First-principles data

compound & symmetry & case & method & result \\
\hline
monoclinic Sc$_{6}$AlN$_{7}$ & C2/m, No. 12 & neutral N vacancy (V$_\text{N}$) (site 4 of 4), 42-atom cell, μ$_{i}$ = μ$_{i}$(pure element) & r2SCAN+D3(BJ)-ATM & ΔE$_{f}$ 3.46 eV \\
monoclinic La$_{4}$Y$_{2}$C$_{3}$Se$_{3}$ & C2/m, No. 12 & - & HSEsol & hole effective mass m$_{h}$* harmonically averaged over directions 0.346 m₀ \\
Nb2AuC & R3m & (11-20) surface, 4.7 Å film & HSE & electron work function 4.01 eV \\
(110)-oriented cubic Cs$_{2}$MnCl$_{6}$ surface & Fm$\bar{3}$m, No. 225 & 7.2 Å thick film & WC & electron affinity 4.92 eV \\